Computed values

HSE06 gives Al on Zr's site next to La on Zr's site in HfZrO4 [Pc] (an ordered alloy) a net spin magnetic moment m_s at defect charge -2 of 0 Bohr magnetons. r²SCAN predicts that the (001) surface plane of Nb1 P1 Ti2 [#63] (outermost layer NbP, subsurface Ti) has a workfunction of 4.2 eV.